DFT results

1. non-crystalline La2Si2O7, reaction La-O + H2O → La-OH + H-O of one molecule with one La-O bond, at one 2.16 Å bond picked for a low transition state, with the attacked La bonded to 6 O, and the leaving O to 3 La at angles of 127° and 138° to the bond, before the molecule comes: r2SCAN+rVV10 (remark: a learned potential made the glass) Bader charge on the attacked La atom 2.17 e, net Bader charge on the departing O -1.31 e